Computed values

PtAg, (110) film, around 8 Å thick, {100} surface in the parent cubic setting by HSE => N(E) within ~0.2 eV of EF 0.324 states/eV per atom
(100)-oriented tetragonal MnPdNiGa surface (space group I-4m2), t_film = 3.8 Å by r2SCAN+SOC => N(E) within ~0.2 eV of EF 0.492 states/eV per atom, maximum atom-resolved spin moment 4.251 Bohr magnetons, largest orbital moment magnitude on any atom 0.008 Bohr magnetons
hexagonal CoPt5 (space group P-62m) by GGA-PBEsol => N(E) within ~0.2 eV of EF 1.418 states/eV per atom, spin polarization near EF -39.21 %, G_Hill 73.68 GPa, Young's modulus E in the Hill approximation 202.6 GPa, single-crystal elastic constant C11 403.1 GPa, single-crystal elastic constant C12 200.0 GPa
(100)-oriented orthorhombic In2Te surface (space group Cmcm), t_film = 6.5 Å by GGA-PBEsol => N(E) within ~0.2 eV of EF 0.333 states/eV per atom
(101)-oriented tetragonal La5Ag4Sn surface (space group P4/mmm), t_film = 14.6 Å by HSE => N(E) within ~0.2 eV of EF 0.689 states/eV per atom
(110)-oriented tetragonal V2In surface (space group I4/mmm), t_film = 8.9 Å by DFT-LDA => N(E) within ~0.2 eV of EF 1.126 states/eV per atom
(101)-oriented tetragonal Nb2Si surface (space group I4/mcm), t_film = 3.9 Å by GGA-PBEsol => N(E) within ~0.2 eV of EF 0.907 states/eV per atom
(10-10)-oriented hexagonal Mg3Y3AgZn2 surface (space group P-62m), t_film = 12.9 Å by GGA-PBEsol => N(E) within ~0.2 eV of EF 1.083 states/eV per atom
MgSc4Ag, (101) film, ≈13-Å-thick layer by r²SCAN => N(E) within ~0.2 eV of EF 1.558 states/eV per atom
Ta3W, (110) film, about 9 Å thick by TASK => N(E) within ~0.2 eV of EF 0.915 states/eV per atom
(110)-oriented tetragonal ordered Ta1.5Nb0.5Mo surface (space group P4/mmm), t_film = 4.5 Å by r²SCAN => N(E) within ~0.2 eV of EF 1.205 states/eV per atom
ScIrAl2, (001) film, ~14 Å thick, indexed on the ordered crystal's axes by r²SCAN => N(E) within ~0.2 eV of EF 0.508 states/eV per atom